First-principles data

Task: estimate the PET-OMat-S (machine-learned potential) result for TlSe-type InTe2Tl (-2% biaxial strain in the (100) plane).
Answer: E_strain 3.144 meV atom⁻¹ and average of the two in-plane principal stresses (tension taken as positive) -0.793 GPa

Task: estimate the DFT (PBEsol) result for rhombohedral ordered AlAs0.25Sb0.75 (R3m, no. 160).
Answer: bulk modulus K 57 GPa